Within MACE-MPA-0 (machine-learned potential), ordered PbCdSe0.5S1.5 (No. 139) (remark: doubtful: the cell and its end members may not have kept one structure) is found to have an alloy formation enthalpy from the P4/mmm parent compounds PbCdS2 and PbCdSe2 of -7.741 meV per atom.

CdPbSSe (No. 119) was studied in GGA-PBE (remark: doubtful: it includes the strain energy of another functional's geometry), where its alloy formation enthalpy from the P4/mmm parent compounds PbCdS2 and PbCdSe2 equals 7.473 meV per atom.